First-principles data

r2SCAN with HSE06 band edges run on ordered In0.125Al0.875N (Cm), W on the In site, atomically ordered alloy (remark: a charge may not be stable) finished: minimum stable charge state = -1 e
RPBE//r2SCAN+rVV10 run on 2×1-reconstructed clean Si(001), reaction SiH2Cl2(g) → SiHCl2* + H* (dissociative adsorption; SiHCl2 goes to the Ge atom and H to the Si atom) at neighbouring atoms of two dimers in one row (bare Si and bare Ge), surface supercell of 2.36 nm² (remark: not checked against measurements; the path was followed in a higher electronic state) finished: ΔE_rxn from the separated reactants to the product = -0.89 eV